r2SCAN+rVV10 predicts that a neutral Al vacancy defect in InAlS2 (Pnma) (32-atom cell) has a mean outward shift of the defect site's first shell of neighbours of 0.009 Å and a largest shift of a host atom of 1.559 Å. r2SCAN+D4+SOC gives a (001)-oriented Au6Ag2Zn3 surface (C2/m) (10.3 Å film) a work function of 4.64 eV. SevenNet-0 (machine-learned potential) predicts that La substituting for U (18-fold site) in U2Ni12P7 (P-6) (1 in 4) has a substitution energy of -0.79 eV. MS1 gives a substitutional Nb impurity at the vanadium site in VSiSb (P4/nmm) (1 in 8) a substitution energy of -0.25 eV.